DFT results

Crystal  Case  Method  Remark  Initial-state Bader charge of Hf (no core hole) [e]  net Bader charge of the core-ionized hafnium atom, core-hole charge included [e]
bare monoclinic HfO2(001)  surface Hf atom (bonded to 4 O, and to O of the adsorbate; 0.8 Å below the adsorbate-free surface's top heavy atom) beside intact adsorbed acetylacetone (enol), coverage 0.95 per nm²  r²SCAN on r²SCAN+rVV10 geometries  the surface is metastable, as it has a lower form; at best metastable, as a reacted form is lower; a bond of the surface opens  2.55  2.69